- trigonal ordered Na0.75Li0.25S [P3m1], +2% biaxial strain parallel to (0001), zero out-of-plane strain: DFT (PBEsol) mean distance to the nearest neighbour 2.506 Å, shortest distance from Na to its first shell of neighbours 2.778 Å, longest distance from Na to its first shell of neighbours 2.947 Å
- NaNCO [R3m]: HSE06@PBE theoretical smallest direct gap 6.062 eV
- monoclinic Ni3Cu3Sn2 [Pm], -3% axial strain along [100] at fixed cross-section: revPBE+SOC density of states within about 0.2 eV of the Fermi level 0.477 states/eV per atom
- tetragonal W2TeO9 [P4/mmm], under biaxial strain of -2% in the (001) plane: DFT (PBEsol) theoretical band gap 0.35 eV